First-principles data

- Sb2TeSe2 [R3m, No. 160]: r2SCAN+D4 energy of formation -0.23 eV per atom
- Ba2ZnBi2 [Pmmn, No. 59]: r2SCAN energy of formation -0.92 eV per atom
- Ca6Pr3Cu2Bi9 [P-3]: PBE energy of formation -0.69 eV per atom
- Th2Si [I4/mcm]: r2SCAN energy of formation -0.55 eV per atom